Simulation summary

| Compound | Space group | Case | Functional | Remark | Result |
|---|---|---|---|---|---|
| the aqueous reaction HF + Si(OH)(NH2)2(OSiH3) → SiF(OH)(NH2)2 + SiH3(OH) | - | undissociated molecules at 1 mol/L in pure water, no explicit solvent | ωB97M-V/SMD//B3LYP-D4 | checked against only a few measurements; the continuum hydrates HF too weakly | reaction free energy at 25 °C -36.8 kJ mol⁻¹; ΔrE (electronic) -30.0 kJ mol⁻¹ |
| free-standing (100) slab of antipolar orthorhombic (Pbca) HfO2 with 6 cation layers | - | indexing cell 10.0 Å × 5.2 Å × 5.0 Å, HCl uptake of 1 per 26 Å² per side | PBEsol on r2SCAN+rVV10 geometries | not checked against measurements; sensitive to the arrangement of H | absolute difference in E_vac between the top and bottom surfaces 0.00 eV |
| rutile titanium(IV) oxide | - | H interstitial defect (H_i), charge 0, spin 1/2, about C1 symmetry, nucleus: Ti with 6 O at 1.90 to 2.01 Å, 3.56 Å from the atom with the most spin | PBEsol on HSE06 geometries | hardly checked against measurements for such a metal; the orbital term is left out, and may be large | dipolar hyperfine constant T for ⁴⁷Ti (A∥ = a_iso + 2T) -0.48 MHz |
| bare CoSi2(111), ending in a Si-Co-Si trilayer | - | Si atom (in C6H16NSi; bonded to 2 H and N, and to Co and Si of the surface) of reacted SiH3(NiPr2) (split into C6H16NSi (on Co and Si) and H (on Co and Si)), coverage 0.91 per nm² | RPBE ΔSCF on r2SCAN+rVV10 geometries | not checked against measurements; other products may be lower | Si 2p3/2 core-level shift (CLS) referenced to Si coordinated by 3 H and N in gas-phase SiH3(NiPr2), aligned to the vacuum level by adding the adsorbate-free surface's work function -1.41 eV |
| Si (elemental silicon) | - | divacancy (V2) (VSi–VSi), charge -1, spin 1/2, about Cs symmetry, nucleus: Si with 4 Si at 2.36 to 2.37 Å, 3.9 Å from the atom with the most spin, mean of 2 alike | HSE | the ground state is unsure; may not be the lowest state of this charge; may be spin-contaminated; not the lowest state that a search found; the isotropic part lacks core polarization | ²⁹Si Fermi contact term -24.0 MHz; ²⁹Si anisotropic hyperfine parameter b (with A∥ = a + 2b) -3.76 MHz |
| clean RuAl(110) | - | surface Ru atom (bonded to 6 Al and 4 Ru, and to C and W of the adsorbate; 0.1 Å above the adsorbate-free surface's top heavy atom; one of 2 alike) beside reacted W(CO)6 (split into C4O4W (on Al and Ru) and 2 × CO (on Ru)), areal coverage of 1.00 per square nanometer | r2SCAN ΔSCF on r2SCAN+rVV10 geometries | its lab check passed, but had no case like this; other products may be lower | XPS chemical shift of Ru 3d5/2 from the substrate component 0.50 eV; initial-state contribution to the Ru 3d5/2 core-level shift relative to the substrate peak 0.42 eV; Ru 3d5/2 final-state shift vs. the substrate line 0.08 eV |
| the reaction CH3C(O)O* + O* → CH2C(O)O* + OH* on Ir(211) | - | - | rev-vdW-DF2 | not checked against measurements | reaction energy with each species adsorbed separately 0.56 eV |
| tetragonal Ta2Si (ditantalum silicide) | I4/mcm | Ta on Si's site paired with one Si vacancy | RPBE + transition-state theory with r2SCAN vibrations | the same calculation in r2SCAN missed its lab check on diffusion in compounds | log10 of the defect diffusion coefficient along the c axis in cm²/s at 300 °C -20.3 |
| dissociation of adsorbed CH2CHCHCH2O into adsorbed CH2CHCCH2O and H on Ru(10-15) | - | - | rev-vdW-DF2 | - | TS C···H distance (bond cleavage) 1.58 Å; rigid-slab imaginary frequency at the first-order saddle point, given as a positive number 576 cm⁻¹; net QTAIM charge on the adsorbate in the transition state -0.99 e; zero-point energy correction to the forward activation energy -0.20 eV |
| gas-phase reaction Ir(EtCp)(C2H4)2 + NH3 → Ir(NH2)(C2H4)2 + EtCpH | - | - | r2SCAN-D4//PBE0-D3(BJ) | not checked against measurements | enthalpy of reaction at 298 K 205.4 kJ mol⁻¹ |
| amorphous InGaZnO_x (In/Ga/Zn molar ratio 2/3/1) | - | O atom (bonded to 1 In and 2 Ga; 3.20 Å from the defect) at an O vacancy holding one H (charge +1; as H on metal; the missing O was bonded to 2 In and 1 Ga; nearest metals Ga at 1.7 Å, In at 2.1 Å, In at 3.3 Å, In at 3.5 Å and Ga at 3.6 Å) | HSE06 on r2SCAN geometries | such values missed their lab check; a learned potential made the glass | ¹⁷O quadrupolar coupling constant C_Q 6.56 MHz |
| freestanding Hf0.5Zr0.5O2 membrane with (100) faces and 6 cation layers, derived from the polar oIII polymorph (Pca2_1) | - | polar axis c, Hf and Zr in alternate planes, 1×2 cell, bare, doped with 1 Ge for Hf per 51 Å² cell, dopants in the middle layers | PBEsol on r2SCAN+rVV10 geometries | not checked against measurements; includes the doped film's leaving its phase; its sign can depend on which middle layer the dopants took | dopant-induced change in the vacuum energy difference across the slab (surface with higher E_vac before doping minus the opposite surface) -0.12 eV |
| CH2CHCH* → CHCHCH* + H* on Al/Rh-terminated RhAl(110) | - | - | r2SCAN+rVV10//rev-vdW-DF2 | not checked against measurements | reaction energy with each species adsorbed separately 0.00 eV |
| gaseous Al(CH3)Br2 | - | 10 Pa diluted in 100 Pa N2 | unimolecular rate theory on r2SCAN-D4//PBE0-D3(BJ) | the same calculation in ωB97M-V missed its lab check on main-group rates | log10 of an upper bound on the summed rates of all one-step unimolecular decomposition channels in s⁻¹ at 100 °C -26.1; log10 of an upper bound on the summed rates of all one-step unimolecular decomposition channels in s⁻¹ at 200 °C -17.1; log10 of an upper bound on the summed rates of all one-step unimolecular decomposition channels in s⁻¹ at 300 °C -11.4; log10 of an upper bound on the summed rates of all one-step unimolecular decomposition channels in s⁻¹ at 400 °C -7.5; temperature at which the maximum estimate of the total one-step unimolecular dissociation rate reaches 0.01 s⁻¹ 640 °C |
| polar orthorhombic (Pca21) Hf0.5Zr0.5O2 with Ga on 6.25% of the cation sites and compensating vacancies on 1.56% of the O sites | - | (111) film at 0% biaxial strain, one quasi-random Hf15Zr15Ga2O63 cell, single domain, axis 1 the long one and 3 along the polarization as counted from fluorite | r2SCAN+rVV10 | not checked against measurements | d33,f along the film normal -3.23 pm/V |
| gaseous RuMeF3 | - | name: trifluoro(methyl)ruthenium | ωB97X-D3(BJ) | a ground state's spin is unsure | zero-point vibrational energy 1.166 eV; lowest vibrational frequency in the harmonic approximation 66 cm⁻¹; highest normal-mode frequency (harmonic) 3206 cm⁻¹ |
| gas-phase reaction InMe2(GeH3) → InMe2 + GeH3 | - | - | a collision-limit estimate on ωB97M(2)//PBE0-D3(BJ) | not checked against measurements | log10(k∞,max/s⁻¹) at 200 °C -11.5; log10(k∞,max/s⁻¹) at 300 °C -6.5; log10(k∞,max/s⁻¹) at 400 °C -3.1 |
| monolayer NbOBr2 (NbOI2 type) | - | at +4% strain along the metal-oxygen chain axis with the other axis held, in a form with no polar shift, on the polar form's lattice | LDA | not checked against measurements | total energy with respect to the polar structure 173.80 meV per 8-atom cell |
| Pt(cyclo[CH2CH2CHCHCH2CHCHCH])(CH3)2 adsorbed on Si-terminated PtSi(011) (axes b < a < c) | - | - | rev-vdW-DF2 | - | d(Pt_ads–Si_surf), shortest 2.47 Å; d(C_ads–Si_surf), shortest 1.93 Å; d_max(Pt-C) within the adsorbate 2.38 Å; longest carbon-carbon bond length in the adsorbate 1.55 Å |
| 3-layer stack of GaSe in AbbA BccB CbbC stacking | - | stacking listed bottom to top, anions in uppercase | rev-vdW-DF2 | not checked against measurements | energy of the valence band top measured from the vacuum level above -5.527 eV; conduction band edge with respect to the vacuum level above the slab -4.373 eV |
| InP (indium monophosphide) | - | P-site B (BP), 1×10²⁰ cm⁻³ of defects in the -2 charge state, neglecting phonon-carrier scattering | HSE06 (partly with r2SCAN force constants) + T-matrix and Boltzmann transport | the same calculation in r2SCAN missed its lab check on dopants that give free carriers; the defect's scattering is probably a little low | lattice thermal conductivity at 300 K with a boundary scattering length of 20 nm 4.12 W/(m K); lattice thermal conductivity at 300 K with a boundary scattering length of 100 nm 10.2 W/(m K); lattice thermal conductivity at 300 K with a boundary scattering length of 1000 nm 24.5 W/(m K) |
| N at an interstitial site in the Σ3(111)[1-10] symmetric tilt grain boundary of bcc Mo | - | GB area per N atom 0.17 nm², pulled perpendicular to the GB at 0 K with Poisson contraction suppressed, GBs spaced 14 Å apart in a 30-site bicrystal of minimum transverse size 4.5 Å | r²SCAN | not checked against measurements | last normal stress before it first gives way 29.0 GPa |
| oxygen interstitial defect in a-In-Ga-O, In/Ga = 1/1 | - | at a site where it rests at charge 0 as a peroxide ion, with O bonded to Ga at 1.97 Å, In at 2.23 Å, In at 2.53 Å, and O bonded to Ga at 1.85 Å, In at 2.34 Å | DD-PBE0 | a learned potential made the glass; not checked against measurements, and a related check on crystals missed; a single hole may be bound too weakly; one site in one model | effective correlation energy U -1.40 eV |
| Zn in place of one Ni atom in the top plane of the ferromagnetic Ni(111) surface | - | - | BEEF-vdW on rescaled rev-vdW-DF2 geometries | the same calculation in rev-vdW-DF2 missed its lab check on pure metals | energy to replace one nickel atom with zinc, using solid zinc and ferromagnetic solid nickel as reservoirs -0.85 eV; segregation energy relative to the equivalent site 4.0 Å below the surface (negative if this site is favored) -0.47 eV |
| cubic GaN (gallium mononitride) | F-43m | interstitial Cu at the intrinsic stacking fault on (111), q = +1 | r²SCAN | - | Q_Bader(Cu), lowest-energy fault site 0.46 e; nearest-neighbour distance of Cu at the lowest-energy site in the fault 1.984 Å; Q_Bader(Cu), far from the fault 0.45 e; Cu nearest-neighbour distance far from the fault plane 2.011 Å |
| gas-phase ion-pair formation e⁻ + GeCl(OMe) → Ge(OMe)⁺ + Cl⁻ + e⁻ | - | - | CCSD(T)//ωB97X-D3(BJ) | not checked against measurements | 0 K thermochemical limit for the reaction 7.21 eV |
| Co_Hf point defect in suspended monolayer 1T-HfS2 | - | - | HSE | a hybrid suits the metal reservoir poorly; a lower bound, as the guest's own compounds aren't counted; not checked against measurements | zero-charge defect formation energy, hafnium-rich growth conditions, bulk hcp Co as reference phase 5.59 eV; zero-charge defect formation energy, sulfur-rich growth conditions, bulk hcp Co as reference phase 0.28 eV |
| cubic zinc-blende Al0.83Sc0.17N with 16.7% of the cations substituted by Ga | - | fully relaxed, single Al32Sc8Ga8N48 SQS | GGA-PBEsol | - | unit-cell parameter a 4.475 Å |
| amorphous In-Zn oxide (In:Zn = 1:1) | - | In atom (bonded to 5 O; 2.76 Å from the defect) at interstitial H (charge -1; as H on metal; nearest metals In at 1.7 Å, In at 1.9 Å, In at 2.7 Å, In at 2.8 Å and In at 3.4 Å) | r²SCAN | not checked against measurements; a learned potential made the glass; usually not the lowest form at this charge; without the cell's charged background, about 0.2 eV higher per unit of positive charge; with the core hole its sign may differ | initial-state chemical shift of the In 1s binding energy from its mean in the defect-free film 0.28 eV; initial-state chemical shift of the In 1s XPS binding energy from the same atom's defect-free value -0.21 eV |
| (110)-oriented 180° domain wall in tetragonal PbTiO3 | - | held at its room-temperature lattice | r2SCAN+rVV10 | this method missed its lab check | domain wall width 2ξ from a tanh fit 2.8 Å |
| gas-phase dissociation CH2FCH=CH2 → C2H3 + CH2F | - | parent molecule: 3-fluoropropene | B2GP-PLYP-D3(BJ)//ωB97X-D3(BJ) | not checked against measurements | bond dissociation energy at 0 K 4.27 eV |
| MoBr4 + Si2H6 → Mo(SiH3)Br3 + SiH3Br (silylation, gas phase) | - | - | r2SCAN-D4 on a saddle from the learned potential OrbMol-v2 | not checked against measurements; DFT didn't confirm this saddle | transition-state electronic energy relative to the separated reactants (triplet path) 90.0 kJ/mol |